First-principles data

Crystal  Space group  Functional  Result
C16H12MnN8  C2/c, monoclinic  r²SCAN+rVV10  nearest neighbours (C–H) 1.08 Å; nearest neighbours (C–N) 1.17 Å; nearest neighbours (C–C) 1.38 Å; nearest neighbours (Mn–N) 2.18 Å
ScMn2Sn2  I4/mmm  r2SCAN  nearest neighbours (Mn–Sn) 2.70 Å; nearest neighbours (Sc–Sn) 3.24 Å
La2Rh2Zn15  R-3m  r2SCAN  nearest neighbours (Zn–Zn) 2.51 Å; nearest neighbours (Rh–Zn) 2.71 Å; nearest neighbours (La–Rh) 2.92 Å
intermetallic Ti5MnCo4  P4/mmm, tetragonal  r2SCAN  nearest neighbours (Ti–Mn) 2.55 Å; nearest neighbours (Ti–Co) 2.56 Å
cesium cadmium chromium chloride CsCdCrCl6  P312, trigonal  r²SCAN+U+rVV10  nearest neighbours (Cr–Cl) 2.36 Å; nearest neighbours (Cd–Cl) 2.62 Å; nearest neighbours (Cs–Cl) 3.42 Å
Sc2Mg2AgAu2Zn  P-4m2  r2SCAN  nearest neighbours (Sc–Au) 2.85 Å; nearest neighbours (Sc–Zn) 2.85 Å; nearest neighbours (Mg–Ag) 2.87 Å; nearest neighbours (Mg–Au) 2.87 Å
thallium manganese scandium sulfide TlMnScS3  Cmcm, orthorhombic  r2SCAN  nearest neighbours (Mn–S) 2.33 Å; nearest neighbours (Sc–S) 2.61 Å; nearest neighbours (Tl–S) 3.22 Å
scandium magnesium carbide Sc3MgC  Pmmm, orthorhombic  r2SCAN  nearest neighbours (Sc–C) 2.27 Å; nearest neighbours (Mg–Mg) 3.31 Å
C10H8O4  C2/c, monoclinic  r²SCAN+rVV10  nearest neighbours (H–O) 1.01 Å; nearest neighbours (C–H) 1.08 Å; nearest neighbours (C–O) 1.24 Å; nearest neighbours (C–C) 1.45 Å
rubidium iron feldspar (RbFeSi3O8)  -  r²SCAN+U  nearest neighbours (Si–O) 1.60 Å; nearest neighbours (Fe–O) 1.86 Å; nearest neighbours (Rb–O) 2.91 Å
KScPuBr6  P-31c  r²SCAN+U  nearest neighbours (Sc–Br) 2.69 Å; nearest neighbours (Pu–Br) 2.98 Å; nearest neighbours (K–Br) 3.29 Å
cesium mercury selenide Cs2Hg3Se4  Ibam, orthorhombic  r²SCAN+rVV10  nearest neighbours (Hg–Se) 2.48 Å; nearest neighbours (Cs–Se) 3.64 Å
intermetallic SrCa4Pt2  P21/m, monoclinic  r2SCAN  nearest neighbours (Ca–Pt) 2.87 Å; nearest neighbours (Sr–Pt) 3.04 Å
calcium titanium palladium antimonide Ca2TiPd3Sb4  P-4m2, tetragonal  r2SCAN  nearest neighbours (Pd–Sb) 2.62 Å; nearest neighbours (Ti–Sb) 2.73 Å; nearest neighbours (Ca–Pd) 3.38 Å
Cl2 O5 Sc2 Sr3  I4/mmm, tetragonal  r2SCAN  nearest neighbours (Sc–O) 1.97 Å; nearest neighbours (Sr–O) 2.55 Å; nearest neighbours (Sc–Cl) 2.88 Å
sodium strontium fluoride NaSr4F10  C2/m, monoclinic  r2SCAN  nearest neighbours (F–F) 1.98 Å; nearest neighbours (Na–F) 2.26 Å; nearest neighbours (Sr–F) 2.49 Å
intermetallic NbPd4Pt4  I4/mmm, tetragonal  r2SCAN  nearest neighbours (Pt–Pt) 2.72 Å; nearest neighbours (Nb–Pd) 2.75 Å
manganese indium tin oxide MnIn2SnO6  R3, rhombohedral  r²SCAN+U  nearest neighbours (Sn–O) 2.05 Å; nearest neighbours (In–O) 2.12 Å; nearest neighbours (Mn–O) 2.12 Å
Li5NiF8  Cmmm  r²SCAN+U  nearest neighbours (Ni–F) 1.81 Å; nearest neighbours (Li–F) 1.95 Å
Ag2 Br5 Sb1  Cm, monoclinic  r²SCAN+rVV10  nearest neighbours (Ag–Br) 2.54 Å; nearest neighbours (Sb–Br) 2.55 Å
AuBr2  P-1  r²SCAN+rVV10  nearest neighbours (Au–Br) 2.44 Å
Sr2ScRh4As3  P-4m2  r2SCAN  nearest neighbours (Rh–As) 2.47 Å; nearest neighbours (Sc–Rh) 2.62 Å; nearest neighbours (Sr–As) 3.19 Å
Ca2CuO2Br  R-3m  r2SCAN  nearest neighbours (Cu–O) 1.80 Å; nearest neighbours (Ca–O) 2.26 Å; nearest neighbours (Ca–Br) 3.10 Å
calcium lanthanum zirconium oxide CaLa2ZrO6  R3, rhombohedral  r2SCAN  nearest neighbours (Zr–O) 2.07 Å; nearest neighbours (Ca–O) 2.29 Å; nearest neighbours (La–O) 2.35 Å